{"compound": "orthorhombic AuKSe", "space_group": "Cmcm", "method": "HSE06", "computed energy gap [eV]": 2.79}
{"compound": "hexagonal B2BaRh3", "space_group": "P6/mmm", "system": "+1% biaxial strain in the (0001) plane", "method": "optB88-vdW", "computed energy gap [eV]": 0.00}
{"compound": "InGa2BSb4", "space_group": "Pm", "system": "+3% biaxial strain in the (001) plane", "method": "AM05", "computed energy gap [eV]": 0.00}
{"compound": "hexagonal AlGaN2V4", "space_group": "P-6m2", "method": "PBEsol", "computed energy gap [eV]": 0.00}
{"compound": "tetragonal Ag2Ca3Si", "space_group": "P4/mmm", "system": "on the lattice of Ca3Ag2Ga", "method": "HSE06", "computed energy gap [eV]": 0.00}
{"compound": "monoclinic Ca4CdS6Sr", "space_group": "C2/m", "system": "on the lattice of SrCa4CdSe6", "method": "HSE06", "computed energy gap [eV]": 3.14}
{"compound": "orthorhombic Al3AuSc2", "space_group": "Pmm2", "method": "HSE12s", "computed energy gap [eV]": 0.00}
{"compound": "orthorhombic Mo2Nb", "space_group": "Cmcm", "system": "at 2 GPa", "method": "PBEsol", "computed energy gap [eV]": 0.00}
{"compound": "monoclinic Al2CuSc", "space_group": "C2/m", "method": "PBEsol", "computed energy gap [eV]": 0.00}
{"compound": "trigonal CdS", "space_group": "P3121", "method": "PBEsol", "remark": "doubtful: the cell's symmetry or starting geometry may have kept it from a lower structure", "computed energy gap [eV]": 0.50, "lab value": "CdS (P63mc): band gap 2.42 eV (bulk)"}
{"compound": "MgLuNO", "space_group": "Pmc21", "system": "on the lattice of MgLaNO", "method": "DD-r²SCANH", "computed energy gap [eV]": 3.41}
{"compound": "cubic ordered Ba0.25Ca0.75Te", "space_group": "Pm-3m", "system": "on the lattice of BaSr3Te4", "method": "PBEsol", "computed energy gap [eV]": 1.56}
{"compound": "monoclinic Pb2S4SnZn", "space_group": "Pm", "method": "HISS", "computed energy gap [eV]": 1.98}
{"compound": "monoclinic As4Ba2Mg2Sr", "space_group": "C2/m", "method": "HSE06", "computed energy gap [eV]": 0.50}
{"compound": "hexagonal TaZn5", "space_group": "P-62m", "method": "HSE06", "computed energy gap [eV]": 0.00}
{"compound": "TiPt2S6", "space_group": "C2/m", "method": "HSE06+D3(BJ)", "computed energy gap [eV]": 1.21}